With HSE06, we obtain for Na₂Cu₂CrSe₄ [C2/m, #12] a computed Eg of 0.00 eV. Calculations on RhPb₂ [I4/mcm, #140] with r2SCAN yield a mean net atomic charge of Rh from Bader analysis of -0.51 e and a mean net atomic charge of Pb from Bader analysis of 0.26 e. With r2SCAN, we obtain for La₂MgPd₄P₃ [P4̄m2, #115] a heat of formation of -1.04 eV atom⁻¹. With r2SCAN+U, we obtain for Li₄FeAsO₆ [C2, #5] a volume per atom of 8.6 A^3/atom. Calculations on La₆Au₂CO [P2₁/c, #14] with r2SCAN yield a ρλ along the worst axis of 32.4 ×10⁻¹⁶ Ω m². Calculations on AuSeO₃ [P1̄, #2] with r2SCAN+rVV10 yield an electron effective mass of 2.60 m₀. Calculations on BaCuSn₂Se₄ [Cmcm, #63] with r2SCAN+rVV10 yield a nearest-neighbour bond length d(Cu–Se) of 2.41 Å, a nearest-neighbour bond length d(Sn–Se) of 2.83 Å and a nearest-neighbour bond length d(Ba–Se) of 3.27 Å. With r2SCAN, we obtain for half-Heusler YNiBi a r2SCAN gap without SOC of 0.31 eV.